K2LiNaSe4Zn2 in C222, no. 21; LC-ωPBE; volume 24.1 Å³/atom
Zr2NbTiSi4 in Pm; DFT (PBEsol); volume 16.1 Å³/atom
Ag4Rh in I4/m, no. 87, -2.4% uniaxial strain along [001]; MS0; volume 16.1 Å³/atom
AlNi6Zr in P4/mmm, no. 123, at 8 GPa; DFT (r2SCAN); volume 11.4 Å³/atom
GeO4Si in Cmmm, no. 65, -1% biaxial strain in the (001) plane; DFT (r2SCAN); volume 8.4 Å³/atom
Al2GaGeLa2 in P-6m2, no. 187, +0.5% biaxial strain in the (0001) plane; WC; volume 23.6 Å³/atom
Na3S2Se2V in Cmm2, no. 35; PET-MAD-S 1.6 (machine-learned potential); volume 40.9 Å³/atom
As2KMg2Na in P4mm, no. 99; DFT (r2SCAN); volume 25.0 Å³/atom
CuLi3Ni8 in P-3m1, no. 164; r2SCAN+rVV10; volume 10.7 Å³/atom
Au4CaSb4Sr3 in Fmm2, no. 42; DFT (r2SCAN); volume 28.1 Å³/atom
zinc silicon nitride (ZnSiN2) in I-42d, no. 122, at 2.5 GPa; DFT (LDA); volume 9.8 Å³/atom
AuMoPtTa in Pmmm, no. 47; PET-OMat-S (machine-learned potential); volume 16.4 Å³/atom